[ωB97M-V//ωB97X-D3(BJ)] gas-phase dissociation Zr(tBu)(OMe)3⁻ → Zr(tBu)(OMe)2⁻ + OCH3 (remark: not checked against measurements; the ion is at best metastable): 0 K dissociation energy = 4.43 eV
[ωB97M-V//ωB97X-D3(BJ)] the gas-phase dissociation AsH(NEtMe)2⁺ → As(NEtMe)2⁺ + H (remark: not checked against measurements): 0 K dissociation energy = 1.32 eV